Crystal; Method; Remark; Defect formation energy at the boundary minus that of the same defect in bulk IrAl [eV]
diffusion of the pair of substitutional Cl and a vacancy on Ir sites along the Σ3 (112)[11̄0] symmetric tilt grain boundary in CsCl-type IrAl; RPBE; not checked against measurements; -1.44